Simulation summary

- bare Mo(110), band of the Mo-O stretch of O bonded to C and three Mo (the higher in wavenumber of 2 such; one mode per cell) at the reacting site before the step OMe* → O* + CH3* (earlier: OMe is adsorbed alone), 1.1 nm² cell: PBEsol (remark: not checked against measurements) infrared intensity (per cell, field normal to the surface) 0.0 km/mol
- amorphous Al2O3 with 7.2 OH groups/nm², surface Al atom (bonded to 4 O, and to O of the adsorbate; 1.7 Å below the adsorbate-free surface's top heavy atom) beside intact adsorbed Hf(OtBu)4, coverage 0.45 × 10¹⁴ cm⁻²: r2SCAN on r2SCAN+rVV10 geometries (remark: one small patch, and a learned potential made the glass; the surface is metastable, as it has a lower form; partly dissociated, with a bond stretched by over 18%; a bond of the surface opens) Bader charge of Al (ground state) 2.52 e, Bader charge of Al (with the core hole, counting its charge) 2.96 e